Calculated properties

amorphous In-Zn oxide (In:Zn = 1:1), O atom (bonded to 3 In and 1 Zn at 1.98 to 2.48 Å), defect-free, quenched sample 7 by DFT (r2SCAN) (remark: such values missed their lab check; a learned potential made the glass) → quadrupole coupling C_Q of ¹⁷O -1.49 MHz, field-gradient asymmetry η 0.38
alpha-quartz SiO2 (P3221), C on O's site next to interstitial K, net spin 0 μB at charge +3 and 1 μB at charge +2 by DFT (r2SCAN) (remark: it has rearranged away from the named sites; the same atoms are lower as another defect; a lower electronic state was found; the pair isn't bound at some charges; an unsure charge correction; one vibration describes it poorly; such barriers missed their lab check, and real ones can be far lower) → classical capture barrier from the configuration-coordinate curves (hole capture at charge +2) 0.71 eV, Marcus capture barrier (hole capture at charge +2) 0.49 eV
non-crystalline In–Ga–Zn oxide with [In]:[Ga]:[Zn] = 1:1:2, O atom (neighbours Ga at 1.94 Å (which has 4 O), Zn at 2.00 Å (4 O), Zn at 2.02 Å (3 O), Zn at 2.04 Å (4 O); 2.5 Å from the defect) at an O vacancy (charge 0; the missing O was bonded to 2 In and 2 Zn; nearest metals Zn at 1.6 Å, In at 1.9 Å, In at 2.4 Å, Zn at 2.6 Å and Ga at 3.3 Å), 1 eV broadening, energy scale calibrated to ZnO's measured peak by LAK with a full core hole on r2SCAN geometries (remark: not checked against measurements; a learned potential made the glass) → peak cross-section of the O K-edge absorption (1st of 2 peaks) 1.33 Mb, peak cross-section of the O K-edge absorption (2nd of 2 peaks) 0.43 Mb
m-HfO2(-111) surface with mixed hydroxylation, 2.3 bridging and 2.3 terminal OH per nm², reaction O-H* + WCl5 → O-WCl4* + HCl (first ligand exchange), 1.31 nm² cell by transition-state theory on r2SCAN+rVV10 (remark: this method missed its lab check on barriers; a higher saddle may lie on the way; other bonds change too) → log10 of the rate constant of crossing the barrier in s⁻¹ (from the adsorbed state, 100 °C) -4.9, log10 of the rate constant of crossing the barrier in s⁻¹ (from the adsorbed state, 200 °C) -1.0, log10 of the rate constant of crossing the barrier in s⁻¹ (from the adsorbed state, 300 °C) 1.5, log10 of the rate constant of crossing the barrier in s⁻¹ (from the adsorbed state, 400 °C) 3.3
antiferrodistortive SrTiO3, substitutional Ir on the Ti site (Ir(Ti)), net spin 1 μB at charge 0 and 0 μB at charge -1 by DD-r2SCAN + one-dimensional multiphonon theory with HSE06 coupling (remark: the carrier changes its orbital on the way; depends on the cell's size; may include a distortion of the host itself; such values missed their lab check badly, and real capture can be far faster) → direct multiphonon capture cross-section at 300 K (electron capture at charge 0) 2.1e-17 cm²
a-Ga-Zn-O (cation ratio Ga:Zn = 1:1), O atom (neighbours Ga at 1.84 Å (which has 3 O), Ga at 1.84 Å (4 O), Ga at 1.92 Å (5 O); 3.07 Å from the defect) at an O vacancy (charge +1; the missing O was bonded to 2 Ga and 1 Zn; nearest metals Ga at 1.6 Å, Ga at 2.0 Å, Zn at 2.4 Å, Zn at 3.1 Å and Zn at 3.2 Å) by LAK on r2SCAN geometries (remark: a learned potential made the glass; this form is never the stable one in HSE06) → net s spin on the atom (in its PAW sphere) 0.005 electrons, net p spin on the atom (in its PAW sphere) 0.059 electrons
near-interface V_Si at SiO2/4H-SiC(1-100), 2.1 Å into the 4H-SiC from interface 2, at a site bonded to 4 C by DFT (r2SCAN) (remark: one site in one model; a metastable level in HSE06; the same calculation in HSE06 missed its lab check) → transition level above valence band of 4H-SiC (-1/-2) 2.27 eV
polar Pca2₁ Hf0.5Zr0.5O2 containing Ca on 6.25% of cation sites together with compensating O-site vacancies on 3.12% of O sites, (111) film at 0% biaxial strain, one quasi-random Hf15Zr15Ca2O62 cell, lowest unconstrained path found for polarization reversal in 32 formula units by HSE06 on r2SCAN+rVV10 geometries (remark: not checked against measurements) → switching barrier 38.3 meV per formula unit